First-principles data

According to r2SCAN+U, Ca$_{2}$MoO$_{6}$Y in No. 14 has an enthalpy of formation of -3.08 eV per atom.
At the r2SCAN level, Cr$_{9}$Ti$_{4}$ in No. 166 shows an enthalpy of formation of 0.16 eV per atom.
According to r2SCAN, ordered CaZr$_{0.25}$Ti$_{0.75}$GeO$_{5}$ in No. 2 has an enthalpy of formation of -2.89 eV per atom.
At the r2SCAN level, RhSn$_{3}$V$_{12}$ in No. 47 shows an enthalpy of formation of -0.16 eV per atom.
According to r2SCAN, Fe$_{2}$InTh$_{2}$ in No. 65 has an enthalpy of formation of -0.12 eV per atom.
At the r2SCAN+rVV10 level, C$_{15}$H$_{6}$F$_{4}$INO in No. 4 shows an enthalpy of formation of -0.27 eV per atom.
At the r2SCAN level, ordered TiNiPdIn$_{0.5}$Al$_{0.5}$ in No. 115 shows an enthalpy of formation of -0.57 eV per atom.
At the r2SCAN level, AsKNa$_{2}$O$_{4}$ in No. 31 shows an enthalpy of formation of -1.88 eV per atom.
At the r2SCAN level, ZrZn8 in I4/mmm shows an enthalpy of formation of -0.11 eV per atom.
According to r2SCAN+U, Fe$_{4}$O$_{12}$P$_{3}$ in No. 9 has an enthalpy of formation of -2.16 eV per atom.
According to r2SCAN+U, orthorhombic RbFeCl3·2H2O in Pcca has an enthalpy of formation of -1.36 eV per atom.
According to r2SCAN, Pa2Os3Si in R-3m has an enthalpy of formation of -0.56 eV per atom.
At the r2SCAN+rVV10 level, BrCoTe in No. 160 shows an enthalpy of formation of -0.30 eV per atom.
According to r2SCAN+rVV10, Ga$_{2}$I$_{3}$ in No. 14 has an enthalpy of formation of -0.44 eV per atom.
At the r2SCAN level, NbO$_{6}$SnYb$_{2}$ in No. 12 shows an enthalpy of formation of -2.74 eV per atom.
At the r2SCAN level, Li2CaSnS4 in I-42m shows an enthalpy of formation of -1.36 eV per atom.
At the r2SCAN+rVV10 level, Rb2SeI2Cl4 in I4/m shows an enthalpy of formation of -1.18 eV per atom.
At the r2SCAN level, Cs5IO6 in C2/m shows an enthalpy of formation of -1.27 eV per atom.
At the r2SCAN+U level, Li$_{3}$Mg$_{2}$O$_{6}$U in No. 12 shows an enthalpy of formation of -2.85 eV per atom.
At the r2SCAN level, Al$_{6}$AuCa in No. 123 shows an enthalpy of formation of -0.32 eV per atom.
At the r2SCAN+rVV10 level, Cu$_{3}$NaTe$_{4}$Ti in No. 215 shows an enthalpy of formation of -0.46 eV per atom.
According to r2SCAN, Fe$_{2}$Pd$_{7}$Pt$_{2}$ in No. 2 has an enthalpy of formation of -0.16 eV per atom.
At the r2SCAN level, LiIrB in Fddd shows an enthalpy of formation of -0.57 eV per atom.
According to r2SCAN, Pt4AuIn in P21/m has an enthalpy of formation of -0.24 eV per atom.